DFT (r2SCAN) gives PtZn4 (space group I4/m) a bulk modulus B of 135 GPa.

DFT (LDA) predicts that Ni3Pt4Ga (space group I4/mmm) has a bulk modulus B of 262 GPa.

DFT (r2SCAN) gives CaHfAs2 (space group R-3m) a bulk modulus B of 79 GPa.

DFT (r2SCAN) gives La2Pd5Ge2 (space group R-3m) a bulk modulus B of 118 GPa.

DFT (r2SCAN) gives K4ZnAs2 (space group R-3m) a bulk modulus B of 17 GPa.

DFT (r2SCAN) gives Ti2VMo2 (space group R-3m) a bulk modulus B of 170 GPa.

r2SCAN+rVV10 predicts that Ba4LaO5 (space group I4) has a bulk modulus B of 81 GPa.

r2SCAN+rVV10 predicts that Bi3SbSe3 (space group P2_1/m) has a bulk modulus B of 26 GPa.

DFT (r2SCAN) gives Sc5HfC4 (space group C2/m) a bulk modulus B of 119 GPa.

r2SCAN+rVV10 gives Mg2Ag3 (space group I4/mmm) a bulk modulus B of 80 GPa.

DFT (r2SCAN) gives Y2CoSi2 (space group C2/m) a bulk modulus B of 99 GPa.

DFT (r2SCAN) predicts that SrAg2Se2 (space group P-3m1) has a bulk modulus B of 53 GPa.

DFT (r2SCAN) predicts that ScHf4N4 (space group I4/m) has a bulk modulus B of 222 GPa.

DFT (r2SCAN) predicts that Ca5TeS4 (space group I4/mmm) has a bulk modulus B of 54 GPa.

r2SCAN+U gives NaLi23Mn4Cl32 (space group C2/m) a bulk modulus B of 30 GPa.

DFT (r2SCAN) predicts that BaGdAgTe3 (space group Cmcm) has a bulk modulus B of 37 GPa.

r2SCAN+rVV10 gives In2BiAs (space group I-42d) a bulk modulus B of 48 GPa.

r2SCAN+U gives γ-CoV2O6 (space group P-1) a bulk modulus B of 100 GPa.

DFT (r2SCAN) gives Y2MnFeO6 (space group P2_1/c) a bulk modulus B of 175 GPa.

DFT (PBEsol) gives Hf4GaAlC2 (space group P-6m2) a bulk modulus B of 147 GPa.

DFT (r2SCAN) gives Ba2Mg16Ga (space group C2/m) a bulk modulus B of 34 GPa.

DFT (r2SCAN) predicts that trirutile-type NiTa2O6 has a bulk modulus B of 210 GPa.

DFT (r2SCAN) gives MnAu4 (space group I4/m) a bulk modulus B of 142 GPa.

DFT (r2SCAN) predicts that Ba3MgSi2O8 (space group P-3) has a bulk modulus B of 101 GPa.

DFT (r2SCAN) predicts that TaMnIr2 (space group P4/mmm) has a bulk modulus B of 248 GPa.

DFT (r2SCAN) gives La2Mn2Si2C (space group C2/m) a bulk modulus B of 76 GPa.

r2SCAN+U gives Fe7In(PO4)8 (space group P1) a bulk modulus B of 7 GPa.

DFT (r2SCAN) gives PdAsSe (space group P2_13) a bulk modulus B of 104 GPa.

r2SCAN+rVV10 predicts that Y3PtO (space group Cmcm) has a bulk modulus B of 101 GPa.

r2SCAN+U+rVV10 gives SrBiFeTiO6 (space group R3) a bulk modulus B of 131 GPa.

r2SCAN+rVV10 predicts that HfZr9In2 (space group P4/mmm) has a bulk modulus B of 100 GPa.

DFT (r2SCAN) gives ScHf3N2 (space group P6_3/mmc) a bulk modulus B of 161 GPa.